r2SCAN-D4/SMD//B3LYP-D4 gives the aqueous cleavage of the Ta-O bond of TaO(OH)2-OTaO(OH)2 (a cluster model of Ta2O5) by HBr (3 further explicit waters, etchant at 1 mol/L, its parts already together, a path on which the metal first binds the new group) (remark: this method missed its lab check; the metal has fewer neighbors than in many solids, so may react far more easily than its film; the metal may hold too few waters; ωB97M-V's barriers on metals are below measured ones; forms with a further bridge, which can be much lower, were left out) an activation free energy at 25 °C (largest rise from the reactants or any earlier minimum, on or off the pathway) of 60.5 kJ/mol and a log10 of the per-bond transition state theory rate in s⁻¹ at 25 °C with 1 M preformed etchant complex of 2.2.
r2SCAN-D4/SMD//B3LYP-D4 predicts that the attack of HF$_2$⁻, accompanied by NH$_4$⁺, that cleaves the Si–O bond of Si(OSiH$_3$)$_2$F-OSiH$_3$ (a molecular model of SiO$_2$) in water (3 extra explicit H2O, [preassociated etchant] = 1 M, associative mechanism) (remark: this method missed its lab check) has a Gibbs free energy of activation ΔG‡ at 25 °C for the greatest climb from the reactants or any previously reached minimum of 51.9 kJ/mol and a log10 of the per-bond transition state theory rate in s⁻¹ at 25 °C with 1 M preformed etchant complex of 3.7.
DLPNO-CCSD(T)/CBS//B3LYP-D4 plus ωB97M-V/SMD solvation predicts that HF-induced Si–Si bond scission in the silicon model cluster SiH(SiH$_3$)$_2$–SiH$_3$ in the aqueous phase (explicit solvation by 3 further H2O, 1 mol dm⁻³ etchant, associative mechanism as an alternative to the lowest route found) (remark: this method missed its lab check) has a Gibbs free energy of activation ΔG‡ at 25 °C for the greatest climb from the reactants or any previously reached minimum of 136.1 kJ/mol.
ωB97M-V/C-PCM//B3LYP-D4 predicts that the reaction in water of the OH⁻ anion with the silicon nitride model compound Si(NH$_2$)$_2$F-NHSiH$_3$ to break the Si–N bond (no further explicit waters, etchant at 1 mol/L, associative path) (remark: this method missed its lab check; with so few waters the separated reactants lie too high, so the etchant seems too reactive; ωB97M-V's Si-N barriers are far below those from measured etch rates) has a Gibbs free energy of activation ΔG‡ at 25 °C for the greatest climb from the reactants or any previously reached minimum of 72.1 kJ/mol and a log10 of the Eyring rate constant per bond (s⁻¹) at 25 °C and 1 M etchant of 0.2.
LC-ωPBE-D3(BJ)/SMD//B3LYP-D4 gives Si–Ge bond cleavage in SiH$_2$(OH)-Ge(SiH$_3$)$_3$ (a cluster model of SiGe) by HF in aqueous solution (explicit solvation by 3 further H2O, 1 mol dm⁻³ etchant, associative mechanism as an alternative to the lowest route found) (remark: this method missed its lab check; the vibrations don't confirm a saddle; ωB97M-V's barriers for Ge and SiGe are far above those from measured etch rates) a Gibbs free energy of activation ΔG‡ at 25 °C for the greatest climb from the reactants or any previously reached minimum of 65.5 kJ/mol.
LC-ωPBE-D3(BJ)/SMD//B3LYP-D4 predicts that the wet chemical oxidation of the Ge-Si bond in SiGe (cluster model Ge(SiH$_3$)(OH)$_2$-SiH$_3$) by ClO⁻ in water (1 M etchant, +3 explicit H2O, multi-step oxidation) (remark: this method missed its lab check; ωB97M-V's barriers for Ge and SiGe are far above those from measured etch rates) has a Gibbs free energy of activation ΔG‡ at 25 °C for the greatest climb from the reactants or any previously reached minimum of 63.2 kJ/mol and a log10 of the Eyring rate constant per bond (s⁻¹) at 25 °C and 1 M etchant of 1.7.
PBE0-D3(BJ)/SMD//B3LYP-D4 gives the aqueous cleavage of the Si-C bond of Si(OH)3-CH2SiH3 (a cluster model of SiC or SiCO) by F⁻ (1 further explicit water, etchant at 1 mol/L, associative path) (remark: this method missed its lab check; B3LYP-D4 and ωB97M-V disagree, so the saddle may be misplaced; with so few waters the separated reactants lie too high, so the etchant seems too reactive) a Gibbs free energy of activation ΔG‡ at 25 °C for the greatest climb from the reactants or any previously reached minimum of 107.7 kJ/mol and a log10 of the Eyring rate constant per bond (s⁻¹) at 25 °C and 1 M etchant of -6.1.
r2SCAN-D4/SMD//B3LYP-D4 gives the aqueous oxidation of the Si-Si bond of SiH2-SiH2 in the ring SiH2(SiH2)3 (a cluster model of amorphous silicon) by HO2⁻ (1 M etchant, +3 explicit H2O, multi-step oxidation) (remark: this method missed its lab check) an activation free energy at 25 °C (largest rise from the reactants or any earlier minimum, on or off the pathway) of 31.5 kJ/mol and a log10 of the Eyring rate constant per bond (s⁻¹) at 25 °C and 1 M etchant of 7.3.
r2SCAN-D4/SMD//B3LYP-D4 gives Si–Si bond scission by aqueous HF$_2$⁻ in SiH$_2$(OH)-Si(SiH$_3$)$_2$GeH$_3$ (SiGe cluster model) (plus 3 explicit H2O, etchant conc. 1 M, proceeding associatively) (remark: this method missed its lab check; rough, as its top isn't a saddle) a Gibbs free energy of activation ΔG‡ at 25 °C for the greatest climb from the reactants or any previously reached minimum of 78.3 kJ/mol and a log10 of the Eyring rate constant per bond (s⁻¹) at 25 °C and 1 M etchant of -0.9.
ωB97M-V/SMD//B3LYP-D4 predicts that the Zn-O bond-breaking step in the etching of In, Ga, Zn or Sn oxide (e.g. IGZO or ITO, modeled by the Zn(OH)(H$_2$O)$_2$-OZn(OH)(H$_2$O)$_2$ cluster) by aqueous H$_2$PO$_4$⁻ (plus 3 explicit H2O, etchant conc. 1 M, route beginning with attachment of the incoming group to the metal) (remark: this method missed its lab check; the metal has fewer neighbors than in many solids, so may react far more easily than its film; the metal may hold too few waters; ωB97M-V's barriers on metals are below measured ones; forms with a further bridge, which can be much lower, were left out) has a Gibbs free energy of activation ΔG‡ at 25 °C for the greatest climb from the reactants or any previously reached minimum of 28.6 kJ/mol and a log10 of the Eyring rate constant per bond (s⁻¹) at 25 °C and 1 M etchant of 7.8.
r2SCAN-D4/SMD//B3LYP-D4 gives the aqueous oxidation of the Al-Sb bond of Al(OH)2(H2O)-SbH2 (a cluster model of AlSb) by H2O2 (3 further explicit waters, etchant at 1 mol/L, an alternative to the lowest path found, multistep oxidation) (remark: this method missed its lab check; the metal has fewer neighbors than in many solids, so may react far more easily than its film; the metal may hold too few waters; ωB97M-V's barriers on metals are below measured ones) a Gibbs free energy of activation ΔG‡ at 25 °C for the greatest climb from the reactants or any previously reached minimum of 20.4 kJ/mol.
PBE0-D3(BJ)/SMD//B3LYP-D4 predicts that the aqueous oxidation of the Ge-Si bond of GeH(SiH3)(OH)-SiH3 (a cluster model of SiGe) by HO2⁻ (3 further explicit waters, etchant at 1 mol/L, multistep oxidation) (remark: this method missed its lab check; ωB97M-V's barriers for Ge and SiGe are far above those from measured etch rates) has a Gibbs free energy of activation ΔG‡ at 25 °C for the greatest climb from the reactants or any previously reached minimum of 28.6 kJ/mol and a log10 of the Eyring rate constant per bond (s⁻¹) at 25 °C and 1 M etchant of 7.8.
PBE0-D3(BJ)/SMD//B3LYP-D4 predicts that Ge–Si bond cleavage in Ge(OH)$_3$-SiH$_3$ (a cluster model of SiGe) by HF in aqueous solution (explicit solvation by 3 further H2O, 1 mol dm⁻³ etchant, associative mechanism as an alternative to the lowest route found) (remark: this method missed its lab check; ωB97M-V's barriers for Ge and SiGe are far above those from measured etch rates) has a Gibbs free energy of activation ΔG‡ at 25 °C for the greatest climb from the reactants or any previously reached minimum of 165.4 kJ/mol.
DLPNO-CCSD(T)/CBS//B3LYP-D4 plus ωB97M-V/SMD solvation gives the aqueous Si(OH)$_3$-OSiH$_3$ + F⁻ reaction (Si–O cleavage, SiO$_2$ cluster model) (1 further explicit water, etchant at 1 mol/L, associative path) (remark: this method missed its lab check; with so few waters the separated reactants lie too high, so the etchant seems too reactive) a Gibbs free energy of activation ΔG‡ at 25 °C for the greatest climb from the reactants or any previously reached minimum of 39.7 kJ/mol and a log10 of the Eyring rate constant per bond (s⁻¹) at 25 °C and 1 M etchant of 5.8.
ωB97M-V/SMD//B3LYP-D4 gives the aqueous cleavage of the Si-N bond of SiF3-NHSiH3 (a cluster model of silicon nitride) by acetic acid (explicit solvation by 3 further H2O, 1 mol dm⁻³ etchant, associative mechanism as an alternative to the lowest route found) (remark: this method missed its lab check; rough, as a constrained structure stands in for a saddle; ωB97M-V's Si-N barriers are far below those from measured etch rates) a Gibbs free energy of activation ΔG‡ at 25 °C for the greatest climb from the reactants or any previously reached minimum of 48.0 kJ/mol.
DLPNO-CCSD(T)/CBS//B3LYP-D4 plus ωB97M-V/SMD solvation gives Ge-H bond cleavage in GeH$_2$(SiH$_3$)-H (SiGe cluster model) by aqueous OH⁻ (direct mechanism with no adduct intermediate, 3 additional explicit waters, etchant concentration 1 mol/L) (remark: this method missed its lab check; ωB97M-V's barriers for Ge and SiGe are far above those from measured etch rates) a Gibbs free energy of activation ΔG‡ at 25 °C for the greatest climb from the reactants or any previously reached minimum of 132.9 kJ/mol and a log10 of the Eyring rate constant per bond (s⁻¹) at 25 °C and 1 M etchant of -10.5.
PBE0-D3(BJ)/SMD//B3LYP-D4 gives aqueous Si-Si bond oxidation with H$_2$O$_2$ as the oxidant in the Si(GeH$_3$)(SiH$_3$)(OH)-SiH$_3$ cluster used to model SiGe (1 M etchant, +3 explicit H2O, multi-step oxidation) (remark: this method missed its lab check) a Gibbs free energy of activation ΔG‡ at 25 °C for the greatest climb from the reactants or any previously reached minimum of 91.1 kJ/mol and a log10 of the Eyring rate constant per bond (s⁻¹) at 25 °C and 1 M etchant of -3.2.
r2SCAN-D4/SMD//B3LYP-D4 predicts that acid hydrolysis of the Si–C bond in the low-k organosilicate cluster model SiF$_3$-CH$_3$ by aqueous H$_3$O⁺ (explicit solvation by 4 further H2O, 1 mol dm⁻³ etchant, associative mechanism as an alternative to the lowest route found) (remark: this method missed its lab check; probably too high, as the hydronium must stay beside the bond) has a Gibbs free energy of activation ΔG‡ at 25 °C for the greatest climb from the reactants or any previously reached minimum of 155.7 kJ/mol.
LC-ωPBE-D3(BJ)/SMD//B3LYP-D4 predicts that aqueous-phase B–F hydrolysis of [B(OH)F$_2$–F]⁻ with H$_3$O⁺ acting as the acid (3 additional explicit water molecules, 1 M etchant, dissociative pathway) (remark: this method missed its lab check; rough, as its top isn't a saddle) has a Gibbs free energy of activation ΔG‡ at 25 °C for the greatest climb from the reactants or any previously reached minimum of 82.6 kJ/mol and a log10 of the Eyring rate constant per bond (s⁻¹) at 25 °C and 1 M etchant of -1.7.
LC-ωPBE-D3(BJ)/SMD//B3LYP-D4 gives the aqueous cleavage of the Al-O bond of [Al(OH)3-OSi(OH)3]⁻ (a cluster model of a silicate of Al) by acid hydrolysis with H3O⁺ (hydrolysis in 1 M etchant with 3 extra explicit solvent waters) (remark: this method missed its lab check; the metal has fewer neighbors than in many solids, so may react far more easily than its film; the metal may hold too few waters; ωB97M-V's barriers on metals are below measured ones; forms with a further bridge, which can be much lower, were left out) a Gibbs free energy of activation ΔG‡ at 25 °C for the greatest climb from the reactants or any previously reached minimum of 45.2 kJ/mol and a log10 of the Eyring rate constant per bond (s⁻¹) at 25 °C and 1 M etchant of 4.9.
ωB97M-V/SMD//B3LYP-D4 gives the aqueous SiF$_3$-OSi(NH$_2$)$_3$ + HF + H$_3$O⁺ reaction (Si–O cleavage, silicon oxynitride cluster model) (3 extra explicit H2O, [preassociated etchant] = 1 M, associative mechanism) (remark: this method missed its lab check) a Gibbs free energy of activation ΔG‡ at 25 °C for the greatest climb from the reactants or any previously reached minimum of 42.6 kJ/mol and a log10 of the per-bond transition state theory rate in s⁻¹ at 25 °C with 1 M preformed etchant complex of 5.3.
ωB97M-V/SMD//B3LYP-D4 predicts that the aqueous-phase oxidation of InCl$_2$(H$_2$O)-AsH$_2$ (a model cluster for InAs) with H$_2$O$_2$ at the In-As bond (1 M etchant, +3 explicit H2O, multi-step oxidation) (remark: this method missed its lab check; B3LYP-D4 and ωB97M-V disagree, so the saddle may be misplaced; probably too high, as this functional overestimates saddles with a long O-O bond; the metal has fewer neighbors than in many solids, so may react far more easily than its film; the metal may hold too few waters; ωB97M-V's barriers on metals are below measured ones) has a Gibbs free energy of activation ΔG‡ at 25 °C for the greatest climb from the reactants or any previously reached minimum of 116.6 kJ/mol and a log10 of the Eyring rate constant per bond (s⁻¹) at 25 °C and 1 M etchant of -7.6.
ωB97M-V/SMD//B3LYP-D4 predicts that the hydrolytic cleavage of the Ge-Ge bond of Ge(GeH$_3$)$_3$-GeH$_3$ in liquid water (cluster model for Ge) (pure water, 3 explicit water molecules added, direct reaction, no adduct formed) (remark: this method missed its lab check; rough, as its top isn't a saddle; ωB97M-V's barriers for Ge and SiGe are far above those from measured etch rates) has a Gibbs free energy of activation ΔG‡ at 25 °C for the greatest climb from the reactants or any previously reached minimum of 184.3 kJ/mol and a common logarithm of the transition-state theory (TST) rate per bond per second in pure water at 25 °C of -19.5.
r2SCAN-D4/SMD//B3LYP-D4 gives the aqueous cleavage of the Si-O bond of SiH2(OH)-OSiH3 (a cluster model of hydrogen silsesquioxane) by water (3 further explicit waters, in pure water, associative path) (remark: this method missed its lab check) a Gibbs free energy of activation ΔG‡ at 25 °C for the greatest climb from the reactants or any previously reached minimum of 70.2 kJ/mol and a common logarithm of the transition-state theory (TST) rate per bond per second in pure water at 25 °C of 0.5.
r2SCAN-D4/SMD//B3LYP-D4 predicts that the aqueous cleavage of the Si-O bond of Si(OH)3-OSi(OH)3 (a cluster model of SiO2) by water (helped by ethylenediamine) (3 further explicit waters, etchant at 1 mol/L, an alternative to the lowest path found, associative path) (remark: this method missed its lab check) has a Gibbs free energy of activation ΔG‡ at 25 °C for the greatest climb from the reactants or any previously reached minimum of 50.9 kJ/mol.
ωB97M-V/C-PCM//B3LYP-D4 gives the reaction of the OH⁻ anion with SiH(GeH$_3$)F–GeH$_3$ (model compound for SiGe) that cleaves the Si–Ge linkage in water (explicit solvation by 3 further H2O, 1 mol dm⁻³ etchant, associative mechanism as an alternative to the lowest route found) (remark: this method missed its lab check; rough, as a constrained structure stands in for a saddle; ωB97M-V's barriers for Ge and SiGe are far above those from measured etch rates) a Gibbs free energy of activation ΔG‡ at 25 °C for the greatest climb from the reactants or any previously reached minimum of 46.5 kJ/mol.
ωB97M-V/SMD//B3LYP-D4 predicts that aqueous silicon–hydrogen bond oxidation in the SiH(SiH$_3$)$_2$–H cluster model of Si with H$_2$O$_2$ as the oxidizer (alternative to the lowest reaction path found, via single-step oxidation, 3 extra explicit waters, c(etchant) = 1 mol/L) (remark: this method missed its lab check; a closed shell was kept, though an open one is lower; probably too high, as this functional overestimates saddles with a long O-O bond) has a Gibbs free energy of activation ΔG‡ at 25 °C for the greatest climb from the reactants or any previously reached minimum of 183.4 kJ/mol.
PBE0-D3(BJ)/SMD//B3LYP-D4 predicts that the reaction of the HF$_2$⁻ anion with SiF$_3$–OSi(OH)$_3$ (model compound for SiO$_2$) that cleaves the Si–O linkage in water (explicit solvation by 3 further H2O, 1 mol dm⁻³ etchant, associative mechanism as an alternative to the lowest route found) (remark: this method missed its lab check) has a Gibbs free energy of activation ΔG‡ at 25 °C for the greatest climb from the reactants or any previously reached minimum of 32.7 kJ/mol.
ωB97M-V/C-PCM//B3LYP-D4 predicts that the aqueous cleavage of the Si-O bond of Si(OSi(OH)3)2F-OSi(OH)3 (a cluster model of SiO2) by acid hydrolysis with H3O⁺ (3 further explicit waters, etchant at 1 mol/L, associative path) (remark: this method missed its lab check; probably too high, as the hydronium must stay beside the bond) has a Gibbs free energy of activation ΔG‡ at 25 °C for the greatest climb from the reactants or any previously reached minimum of 92.1 kJ/mol and a log10 of the Eyring rate constant per bond (s⁻¹) at 25 °C and 1 M etchant of -3.3.
DLPNO-CCSD(T)/CBS//B3LYP-D4 plus ωB97M-V/SMD solvation predicts that Si–Ge bond cleavage in Si(GeH$_3$)(OH)$_2$-GeH$_3$ (a cluster model of SiGe) by HF in aqueous solution (plus 3 explicit H2O, etchant conc. 1 M, proceeding associatively) (remark: this method missed its lab check; ωB97M-V's barriers for Ge and SiGe are far above those from measured etch rates) has a Gibbs free energy of activation ΔG‡ at 25 °C for the greatest climb from the reactants or any previously reached minimum of 69.4 kJ/mol and a log10 of the Eyring rate constant per bond (s⁻¹) at 25 °C and 1 M etchant of 0.6.
r2SCAN-D4/SMD//B3LYP-D4 predicts that the Si–N scission of a water-solvated silicon nitride cluster (Si(NH$_2$)$_3$-NHSi(NH$_2$)$_3$) by HF in combination with the H$_3$O⁺ cation (associative mechanism, not the lowest pathway located, 3 additional explicit waters, preformed etchant complex at 1 mol/L) (remark: this method missed its lab check; ωB97M-V's Si-N barriers are far below those from measured etch rates) has a Gibbs free energy of activation ΔG‡ at 25 °C for the greatest climb from the reactants or any previously reached minimum of 53.8 kJ/mol.
LC-ωPBE-D3(BJ)/SMD//B3LYP-D4 predicts that HF-induced splitting of B(OH)$_2$-NHSiH$_3$ (SiBN model cluster) at its B–N bond with H$_3$O⁺ as co-reactant under aqueous conditions (3 extra explicit H2O, [preassociated etchant] = 1 M, associative mechanism) (remark: this method missed its lab check) has a Gibbs free energy of activation ΔG‡ at 25 °C for the greatest climb from the reactants or any previously reached minimum of 40.4 kJ/mol and a log10 of the per-bond transition state theory rate in s⁻¹ at 25 °C with 1 M preformed etchant complex of 5.7.